r²SCAN+rVV10 predicts that a top Ga atom (originally bonded to 3 N and 3 F) carrying 3 OCH3 (the surface has 3 F fewer) on GaN(0001), with three F for every four top Ga atoms (1.40 nm² cell) (remark: a state may be metastable; the polar slab has an unscreened field) has a Bader charge of the Ga atom of 1.82 e, a total Bader charge of the ligands of -1.87 e, an outward displacement of the Ga atom of 0.01 Å, a length of the Ga atom's shortest bond to the surface of 1.98 Å and a number of the Ga atom's remaining bonds to the surface of 3.
PBEsol on HSE06 geometries gives a pair made of Hf-site Zr and O-site N in baddeleyite-type HfO2 (charge +2, spin 1/2, on the O site with 3 Hf at a mean 2.08 Å, about C1 symmetry, nucleus: Zr with 6 O at 2.04 to 2.28 Å and 1 N at 2.15 Å, part of the defect, 2.15 Å from the atom with the most spin) (remark: the isotropic part lacks core polarization) an axial ⁹¹Zr hyperfine coupling b (A∥ = a + 2b) of -1.12 MHz.
HSE06 on r²SCAN+rVV10 geometries gives antipolar o-HfO2 (Pbca) with Ti substituted at 6.25% of the cation sites (polar-phase (001) in-plane lattice, ε∥ = +2%, this phase in its lowest-energy epitaxial orientation, single quasirandom Hf30Ti2O64 supercell) (remark: not checked against measurements) a calculated band gap (counting any defect levels) of 4.62 eV.
GGA-PBEsol gives the (320) WSi2 surface (C11b structure type, stepped surface vicinal to (110), no reconstruction) (remark: not checked against measurements) a surface energy of 2.70 J/m².
r²SCAN molecular dynamics gives the recoil ejection of S from the surface of S/Cu(111) at a coverage of 13.7 atoms/nm² (single trajectory, topmost S bonded to 4 Cu atoms of the slab and given 7.492 eV of kinetic energy along the outward normal, 0.66 nm² supercell, T = 0 K) a greatest force pulling the S back of 4.16 eV/Å, a rise of the S at the greatest force of 1.07 Å, an angle of its flight from the normal (as the S comes clear) of 10 degrees, a kinetic energy of its lateral motion (as the S comes clear) of 0.01 eV, a kinetic energy of the slab (as the S comes clear) of 1.00 eV and a largest displacement in the slab (as the S comes clear) of 0.94 Å.
TASK on r²SCAN geometries predicts that zinc-blende SiC (3C, F-43m) with 3.12% S substitution on the C sublattice (1.5×10²¹ dopants/cm³) (neutral dopants on a regular lattice, r2SCAN cell of the dopant-free crystal, SOC off) (remark: the same calculation in HSE06 missed its lab check; the Fermi level is uncertain) has a Fermi level above the valence band edge of 2.726 eV.
HISS predicts that an O vacancy with added NH near the interface of SiO2 on Si(001) (model 2) (0.2 Å deep in a-SiO2, measured from interface 1) (remark: one site in one model; not checked against measurements) has a passivation reaction energy (negative if exothermic) exchanging atoms with N2 molecules and H2 molecules (Fermi level at mid-gap of Si) of -3.18 eV and a passivation reaction energy (negative if exothermic) from NH3, releasing H2 (Fermi level at mid-gap of Si) of -1.95 eV.
a mean-field microkinetic model on r²SCAN+rVV10//rev-vdW-DF2 (worse than guessing on published processes) gives thermal ALD of Mo5Si3 on Si-terminated Mo5Si3(110) from MoH2Cp2, then SiH2I2 (doses: 10 Pa for 2 s then 100 Pa for 10 s, with 5 s purges) (remark: this model missed its lab check; the model has no sink for the precursor's carbon, so any that stays limits growth; some by-products' volatility is assumed; no growth of Mo5Si3; that may be false, as this functional puts deposition too far uphill) a net Mo growth per cycle (100 °C) of 0.00 atoms/nm² and a net Si growth per cycle (100 °C) of 0.00 atoms/nm².
HSE06 hybrid DFT gives a pair made of Hf-site Ti and Zr-site La in ordered Hf0.5Zr0.5O2 (Pc, no. 7) (polar orthorhombic phase, Hf and Zr in alternate (001) planes, charge -2, spin 1/2, about C1 symmetry, nucleus: O with 1 Ti at 2.10 Å, 2 Zr at 2.13 to 2.26 Å and 1 Hf at 2.21 Å, 2.1 Å from the atom with the most spin) an isotropic ¹⁷O hyperfine coupling a of 2.74 MHz, an axial ¹⁷O hyperfine coupling b (A∥ = a + 2b) of -1.63 MHz, a quadrupole coupling eQVzz/h of ¹⁷O of -1.29 MHz, a field-gradient asymmetry η of 0.38 and a net spin on the atom (in its Voronoi cell) of 0.013 electrons.
LAK on r²SCAN geometries gives an In atom (with a share of the trapped electrons; neighbours O at 2.12, 2.19, 2.23 and 2.45 Å; nearest metal In at 2.75 Å; 2.91 Å from the defect) at interstitial H (charge -1; as a hydroxyl; nearest metals Ga at 2.5 Å, In at 2.7 Å, Ga at 2.9 Å, In at 2.9 Å and Ga at 3.1 Å) in amorphous In-Ga-Zn-O (In:Ga:Zn = 2:3:1) (remark: such values missed their lab check, which had only other elements; a learned potential made the glass; metals trap two of the electrons, and in HSE06 such forms are almost never as stable as charge +1) a quadrupole coupling C_Q of ¹¹⁵In of -405 MHz and a field-gradient asymmetry η of 0.42.
binary-encounter-Bethe (BEB) theory on G0W0 levels//ωB97X-D3(BJ) gives gaseous Ir(allyl)(CO)2 (name: (allyl)dicarbonyliridium) (remark: not checked against measurements) an electron-impact ionization rate coefficient (Maxwellian electrons, kT = 2 eV) of 9.7e-16 m³/s, an electron-impact ionization rate coefficient (Maxwellian electrons, kT = 3 eV) of 6.1e-15 m³/s, an electron-impact ionization rate coefficient (Maxwellian electrons, kT = 5 eV) of 3.3e-14 m³/s and an electron-impact ionization rate coefficient (Maxwellian electrons, kT = 10 eV) of 1.5e-13 m³/s.
ωB97M-V/SMD//B3LYP-D4 gives the aqueous cleavage of the Si-H bond of Si(OSiH3)(SiH3)2-H (a cluster model of silicon's native oxide) by acid hydrolysis with H3O⁺ (3 further explicit waters, etchant at 1 mol/L, direct path with no adduct) (remark: this method missed its lab check; a structure keeps a stray imaginary mode; probably too high, as the hydronium must stay beside the bond) a gas-phase electronic part of the Gibbs energy barrier at 25 °C of 45.5 kJ/mol, a continuum solvation part of the Gibbs energy barrier at 25 °C of 24.8 kJ/mol, a zero-point part of the Gibbs energy barrier at 25 °C of -0.4 kJ/mol, a thermal enthalpy part of the Gibbs energy barrier at 25 °C of -3.2 kJ/mol and an entropic (-TΔS) part of the Gibbs energy barrier at 25 °C of 61.8 kJ/mol.
harmonic transition-state theory on r²SCAN+rVV10//rev-vdW-DF2 predicts that the reaction Ru(CH2CHCHCH2)(PhEt)* → Ru(CH2CHCHCH2)* + PhEt* on Ru(10-15) precovered with 5.9 CO per nm² (1.69 nm² cell, PhEt: ethylbenzene) (remark: the same calculation in rev-vdW-DF2 missed its lab check on clean surfaces' barriers; any barrier to entering the layer is left out; the saddle is mainly another motion than the bond's breaking; may be too fast, as any rise to the separated fragments isn't counted) has a log10 of the reaction probability per collision from the gas (300 °C, if the layer doesn't block it) of 0.0.
r2SCAN meta-GGA predicts that a Zn atom (bonded to 4 O; 3.38 Å from the defect) at an O vacancy with one H 3.2 Å away (charge -1; as H on metal; the missing O was bonded to 4 Zn; the metals nearest to the vacant site are Zn at 1.5 Å, Zn at 1.6 Å, Zn at 2.0 Å, Zn at 2.7 Å and Zn at 3.2 Å) in amorphous In-Zn oxide (In:Zn = 1:3) (remark: such values missed their lab check; a learned potential made the glass; it may ionize in a larger cell; metals trap two of the electrons, and in HSE06 such forms are almost never as stable as charge +1) has a quadrupole coupling C_Q of ⁶⁷Zn of -12.0 MHz and a field-gradient asymmetry η of 0.75.
ωB97M-V/SMD//B3LYP-D4 with no outer waters gives the [Ge(H2PO4)2(OH)3]⁻ anion in water (trigonal bipyramidal, singlet, ligand bound by 2 phosphoryl O, protonated at phosphoryl O ×4; ligand, in any protonation state: phosphate) an intrinsic atomic orbital charge on Ge of 1.73 e, a mean intrinsic atomic orbital charge per H2PO4 ligand of -0.69 e, a mean intrinsic atomic orbital charge per hydroxide ligand of -0.45 e and an intrinsic atomic orbital charge on the most positive H of 0.442 e.
G0W0@ωB97X-D3(BJ)//ωB97X-D3(BJ) predicts that gaseous CCl2I2 (name: dichlorodiiodomethane) has a binding energy of occupied level 7 (counted from the highest, with levels of like energy grouped) of 12.6 eV, a binding energy of occupied level 8 (counted from the highest, with levels of like energy grouped) of 15.2 eV, a binding energy of occupied level 9 (counted from the highest, with levels of like energy grouped) of 15.9 eV and a binding energy of occupied level 10 (counted from the highest, with levels of like energy grouped) of 19.3 eV.
RPBE gives substitutional Co on the Sc sublattice at the L12 Al3Sc Σ11[1-10](113) STGB (Γ = 1/1.11 atoms/nm²) (remark: not checked against measurements) a segregation energy from a substitutional site in bulk Al3Sc (negative if bound) (most stable site) of -0.87 eV.
HSE06 hybrid DFT gives Au on Si's site next to interstitial vanadium (V, which isn't a vacancy) in diamond cubic Si (Fd-3m) (charge -1, spin 3/2, about C3v symmetry) (remark: sensitive to the k-mesh) a net spin on all the Au atoms of -0.04 electrons, a net spin on all the Si atoms of 0.57 electrons and a net spin on all the V atoms of 2.48 electrons.
PBEsol on HSE06 geometries gives a pair made of Y-site Zr and Y-site Zr in bixbyite Y2O3 (q = -1, S = 1/2, 6-fold and 6-fold coordinated Y sites with mean O–Y distances of 2.28 and 2.28 Å, approximate C1 symmetry) a net spin on all the O atoms of 0.36 electrons, a net spin on all the Y atoms of 0.23 electrons and a net spin on all the Zr atoms of 0.41 electrons.
r²SCAN on HSE06 geometries predicts that Ag on Si's site in alpha-quartz SiO2 (P3221) (charge +1, spin 1, about C1 symmetry, nucleus: O with 1 Si at 1.63 Å and 1 Ag at 1.89 Å, 2.88 Å from the atom with the most spin) (remark: a lower, rearranged state exists; may be spin-contaminated; in a test radical the isotropic part was over 25% off the all-electron value) has an isotropic ¹⁷O hyperfine coupling a of 3.80 MHz and an axial ¹⁷O hyperfine coupling b (A∥ = a + 2b) of 13.7 MHz.
r2SCAN meta-GGA predicts that an O atom (bonded to 4 In; 3.76 Å from the defect) at interstitial H (charge +1; as a hydroxyl; nearest metals In at 2.7 Å, In at 2.7 Å, In at 2.9 Å, Zn at 3.1 Å and In at 3.1 Å) in amorphous In-Ga-Zn oxide (In:Ga:Zn = 10:1:1) (remark: such values missed their lab check; a learned potential made the glass) has a quadrupole coupling C_Q of ¹⁷O of 1.86 MHz and a field-gradient asymmetry η of 0.47.
ωB97M-V/SMD//B3LYP-D4 with 12 explicit outer waters and a learned potential's vibrations gives the aqueous conversion of [Bi(NH2OH)(OH)(H2O)5]²⁺ (capped octahedral, singlet, ligand bound by 1 amine N, protonated at O on N) to [Bi(NH2OH)(OH)(H2O)4]²⁺ (octahedral, singlet, ligand bound by 1 O on N, protonated at amine N) (balanced by liquid water; ligand, in any protonation state: hydroxylamine) (remark: not checked against measurements; unsure by about 10 kJ/mol) a standard Gibbs energy change at 25 °C of 2.0 kJ/mol.
PBEsol ΔSCF on r²SCAN+rVV10 geometries gives a surface Al atom (bonded to 4 O, and to O of the adsorbate; 1.6 Å below the adsorbate-free surface's top heavy atom) beside intact adsorbed MeOH on hydroxylated (0001) surface of α-Al2O3 with OH coverages of 5.1 nm⁻² (terminal) and 5.1 nm⁻² (bridging) (adsorption density 0.73 nm⁻²) (remark: a bond of the surface opens) a core-level Al 2p3/2 binding-energy shift (relative to the substrate's own line) of 0.74 eV.
r2SCAN meta-GGA gives a pair made of a missing O atom and O-site F in zircon-type HfSiO4 (charge state +3) (remark: such values missed their lab check) an initial-state O 1s binding-energy shift from the perfect crystal (one atom 1.7 Å from the defect's centre, the lower in value of 2 sorts there) of 1.35 eV, an initial-state O 1s binding-energy shift from the perfect crystal (one atom 1.7 Å from the defect's centre, the higher in value of 2 sorts there) of 1.53 eV, an initial-state Si 2p binding-energy shift from the perfect crystal (one atom 1.8 Å from the defect's centre) of 2.10 eV, an initial-state O 1s binding-energy shift from the perfect crystal (one atom 3.1 Å from the defect's centre) of 2.80 eV, an initial-state O 1s binding-energy shift from the perfect crystal (one atom 3.2 Å from the defect's centre, the lower in value of 2 sorts there) of 0.86 eV and an initial-state O 1s binding-energy shift from the perfect crystal (one atom 3.2 Å from the defect's centre, the higher in value of 2 sorts there) of 2.69 eV.